formula, space group, method, remark, me* [m0]
Zr₂SnGeO₈, I4̄2m, PBEsol, -, 0.43
CsTlMg₂Cl₆, P6̄m2, PBEsol, -, 0.54
Sc6YGaN8, P-1, LDA, doubtful: the gap is so narrow that the bands may be inverted, 0.21
SnSi₂GeO₈, P1̄, TASK, -, 0.39